Simulation summary

diamond cubic elemental silicon (Fd-3m), Sn_{Si}-Au_{Si}, charge 0, spin 1/2, about Cs symmetry, nucleus: Si with 4 Si at 2.36 to 2.37 Å, 3.82 Å from the atom with the most spin, mean of 2 alike
functional: DD-PBE0 on HSE06 geometries
net spin on the atom (in its Voronoi cell): 0.018 electrons

4H-carborundum (P6_3mc), Mg_{Si}-Ga_{Si}, 4H polytype, charge 0, spin 3/2, on the hexagonal site of Si and the quasi-cubic site of Si, about Cs symmetry, nucleus: Si with 4 C at 1.82 to 1.89 Å, 1.82 Å from the atom with the most spin, mean of 2 alike
functional: PBEsol on HSE06 geometries
net spin on the atom (in its Voronoi cell): 0.014 electrons

monoclinic hafnium dioxide, Cu_{i}-La_{Hf}, charge -1, spin 1/2, about C1 symmetry, nucleus: Hf with 7 O at 2.03 to 2.29 Å, 4.31 Å from the atom with the most spin
functional: PBEsol on HSE06 geometries
remark: this charge is never the stable one
net spin on the atom (in its Voronoi cell): 0.024 electrons

quartz (silicon(IV) oxide) (P3_221), Sn_{Si}-Al_{Si}, charge 0, spin 1/2, about C1 symmetry, nucleus: Sn with 4 O at 1.89 to 1.98 Å, part of the defect, 1.98 Å from the atom with the most spin
functional: PBEsol on HSE06 geometries
remark: HSE06, which gave the structure, may spread the hole too far
net spin on the atom (in its Voronoi cell): -0.005 electrons

wurtzite aluminium nitride, V_{N}-Zn_{Al}, charge +1, spin 1/2, about Cs symmetry, nucleus: Al with 4 N at 1.87 to 1.92 Å, 2.99 Å from the atom with the most spin, mean of 2 alike
functional: DD-PBE0 on HSE06 geometries
net spin on the atom (in its Voronoi cell): 0.004 electrons

zircon-type hafnium(IV) silicate, Y_{Hf}-Si_{Hf}, charge 0, spin 1/2, about Cs symmetry, nucleus: Si with 4 O at 1.59 to 1.70 Å, 1.7 Å from the atom with the most spin
functional: HSE06
remark: a lower, rearranged state exists
net spin on the atom (in its Voronoi cell): -0.007 electrons
net s spin on the atom (in its PAW sphere): -0.004 electrons
net p spin on the atom (in its PAW sphere): -0.010 electrons
net d spin on the atom (in its PAW sphere): 0.001 electrons

rock-salt magnesium monoxide, Ti_{Mg}-Li_{Mg}, charge 0, spin 1/2, about Cs symmetry, nucleus: Ti with 6 O at 1.97 to 2.13 Å, part of the defect and with the most spin
functional: HSE06
net spin on the atom (in its Voronoi cell): 0.890 electrons
net s spin on the atom (in its PAW sphere): 0.006 electrons
net p spin on the atom (in its PAW sphere): 0.007 electrons
net d spin on the atom (in its PAW sphere): 0.862 electrons

alpha-aluminium oxide, Co_{i} defect, charge 0, spin 1/2, about C1 symmetry, nucleus: Co with 4 O at 1.91 to 2.24 Å and 1 Al at 2.07 Å, part of the defect and with the most spin
functional: DD-PBE0 on HSE06 geometries
remark: this charge is never the stable one
net spin on the atom (in its Voronoi cell): 1.163 electrons

germanium-I, V_{Ge}-P_{Ge}, at the measured lattice, charge 0, spin 1/2, about Cs symmetry, nucleus: Ge with 3 Ge at 2.47 to 2.56 Å, 3.51 Å from the atom with the most spin, mean of 2 alike
functional: PBEsol on HSE06 geometries
remark: probably depends on the cell's size; sensitive to the k-mesh
net spin on the atom (in its Voronoi cell): 0.038 electrons

baddeleyite (zirconium oxide), V_{O}-Nb_{Zr}, charge -1, spin 1, on the O site with 4 Zr at a mean 2.21 Å, about C1 symmetry, nucleus: Zr with 7 O at 2.05 to 2.29 Å, 3.43 Å from the atom with the most spin
functional: DD-PBE0 on HSE06 geometries
net spin on the atom (in its Voronoi cell): 0.011 electrons

quartz-type germanium oxide, Y_{Ge}-F_{O}, charge -1, spin 1/2, about C1 symmetry, nucleus: F with 1 Y at 2.16 Å and 1 Ge at 2.17 Å, part of the defect, 2.17 Å from the atom with the most spin
functional: HSE06
remark: this charge is never the stable one
net spin on the atom (in its Voronoi cell): 0.130 electrons
net s spin on the atom (in its PAW sphere): 0.006 electrons
net p spin on the atom (in its PAW sphere): 0.096 electrons

beta-trisilicon tetranitride, Si_{N}-C_{N}, charge -1, spin 1/2, on the N site with 3 Si at a mean 1.73 Å and the N site with 3 Si at a mean 1.73 Å, about C1 symmetry, nucleus: Si with 3 N at 1.73 to 1.74 Å and 1 Si at 2.19 Å, 3.55 Å from the atom with the most spin
functional: r²SCAN on HSE06 geometries
remark: this charge is never the stable one
net spin on the atom (in its Voronoi cell): 0.021 electrons

zinc-blende gallium monoarsenide (F-43m), Ag_{Ga} defect, charge -1, spin 1/2, about C1 symmetry, nucleus: As with 3 Ga at 2.42 to 2.44 Å and 1 Ag at 2.55 Å, with the most spin
functional: PBEsol on HSE06 geometries
remark: sensitive to the k-mesh
net spin on the atom (in its Voronoi cell): 0.195 electrons

C (Fd-3m), Be on C's site next to interstitial C, charge -1, spin 1/2, about C1 symmetry, nucleus: C with 2 C at 1.25 to 1.34 Å and 1 Be at 1.59 Å, part of the defect and with the most spin
functional: r²SCAN on HSE06 geometries
remark: this charge is never the stable one
net spin on the atom (in its Voronoi cell): 0.641 electrons

c-boron nitride, Mg_{B} defect, charge 0, spin 1/2, about C3v symmetry, nucleus: B with 4 N at 1.50 to 1.59 Å, 3.23 Å from the atom with the most spin, mean of 6 alike
functional: r²SCAN on HSE06 geometries
net spin on the atom (in its Voronoi cell): -0.001 electrons

zinc-blende gallium monophosphide (F-43m), Sn_{P} defect, charge +1, spin 1, about C3v symmetry, nucleus: P with 4 Ga at 2.34 to 2.36 Å, 3.9 Å from the atom with the most spin, mean of 3 alike
functional: PBEsol on HSE06 geometries
remark: the ground state is unsure
net spin on the atom (in its Voronoi cell): 0.020 electrons